- Sc₂CoNi in P4/mmm: DFT-r2SCAN colour CIELAB (L*) 71, colour CIELAB (a*) 0.00, colour CIELAB (b*) -2, colour CIELAB (C*) 2
- Zr₂Pd₃In in P3̄m1: DFT-r2SCAN colour CIELAB (L*) 70, colour CIELAB (a*) 4, colour CIELAB (b*) 3, colour CIELAB (C*) 5
- CaY₂Zr₃N₆ in C2/m: DFT-r2SCAN colour CIELAB (L*) 33, colour CIELAB (a*) 28, colour CIELAB (b*) -28, colour CIELAB (C*) 39
- Ca₂HfTiP₄ in P2/m: DFT-r2SCAN colour CIELAB (L*) 66, colour CIELAB (a*) 8, colour CIELAB (b*) 5, colour CIELAB (C*) 9
- IrPt₅ in C2/m: DFT-r2SCAN colour CIELAB (L*) 90, colour CIELAB (a*) 0.00, colour CIELAB (b*) 3, colour CIELAB (C*) 3
- triclinic Mn₄Al₁₁: DFT-r2SCAN colour CIELAB (L*) 77, colour CIELAB (a*) 1, colour CIELAB (b*) 0.00, colour CIELAB (C*) 1
- Ti5VRu6 in Immm: DFT-r2SCAN colour CIELAB (L*) 82, colour CIELAB (a*) 0.00, colour CIELAB (b*) -2, colour CIELAB (C*) 2
- CaZn₁₁Si in C2/m: DFT-r2SCAN colour CIELAB (L*) 89, colour CIELAB (a*) -1, colour CIELAB (b*) 0.00, colour CIELAB (C*) 1
- Ba₂Mg₃GaSn₄ in P4̄m2: DFT-r2SCAN colour CIELAB (L*) 78, colour CIELAB (a*) 0.00, colour CIELAB (b*) -3, colour CIELAB (C*) 3
- Y₃Pd₇Ge₂ in I4/mmm: DFT-r2SCAN colour CIELAB (L*) 79, colour CIELAB (a*) -3, colour CIELAB (b*) 7, colour CIELAB (C*) 7
- LaAu₂Ge₂ in P4/nmm: DFT-r2SCAN colour CIELAB (L*) 79, colour CIELAB (a*) -1, colour CIELAB (b*) 1, colour CIELAB (C*) 1
- MgPdZn₄ in F4̄3m: DFT-r2SCAN colour CIELAB (L*) 82, colour CIELAB (a*) 0.00, colour CIELAB (b*) -2, colour CIELAB (C*) 3
- La₂AuGe₃ in Fmmm: DFT-r2SCAN colour CIELAB (L*) 74, colour CIELAB (a*) 2, colour CIELAB (b*) 3, colour CIELAB (C*) 4
- Pt6TlSn in P4/mmm: DFT-r2SCAN colour CIELAB (L*) 85, colour CIELAB (a*) -4, colour CIELAB (b*) 6, colour CIELAB (C*) 7
- Cu₂BS₃ in Cc: DFT-r2SCAN colour CIELAB (L*) 40, colour CIELAB (a*) -6, colour CIELAB (b*) -9, colour CIELAB (C*) 11
- Sc5NiPd2 in Pbam: DFT-r2SCAN colour CIELAB (L*) 74, colour CIELAB (a*) 4, colour CIELAB (b*) 5, colour CIELAB (C*) 7